Computed values

compound & system & theory & remark & electric quadrupole interaction constant C_Q(⁶⁷Zn) [MHz] \\
\hline
amorphous InGaZnO4 (cooled at 3 K/ps) & Zn atom (bonded to 4 O; to 5 O without the defect; 2.53 Å from the defect) at an O vacancy (charge +2; the missing O was bonded to 1 In, 1 Ga and 2 Zn; nearest metals Ga at 1.9 Å, In at 2.1 Å, Zn at 2.5 Å, Zn at 2.5 Å and In at 3.7 Å) & HSE06 on r2SCAN geometries & such values missed their lab check; a learned potential made the glass & 16.5 \\